Calculated properties

## gas-phase reaction GeCl3(O2CH) → GeCl3 + O2CH
PBE0-D3(BJ) results
smallest Ge-O interatomic distance to the leaving ligand in the reactant: 1.795 Å
d<sub>max</sub>(Ge-O) to the leaving ligand in the reactant: 2.874 Å
Wiberg-Mayer bond order to the leaving group (total): 0.71
k<sub>rel</sub> (relaxed force constant) of the bond undergoing dissociation: 309 N/m
Bader charge of the leaving ligand in the reactant: -0.63 e
electronic dissociation energy to unrelaxed fragments: 378 kJ/mol

## gas-phase reaction Ge(thd)2 → Ge(thd) + thd, thd: 2,2,6,6-tetramethyl-3,5-heptanedionato
PBE0-D3(BJ) results
smallest Ge-O interatomic distance to the leaving ligand in the reactant: 1.946 Å
d<sub>max</sub>(Ge-O) to the leaving ligand in the reactant: 2.158 Å
Wiberg-Mayer bond order to the leaving group (total): 0.92
Bader charge of the leaving ligand in the reactant: -0.71 e
electronic dissociation energy to unrelaxed fragments: 422 kJ/mol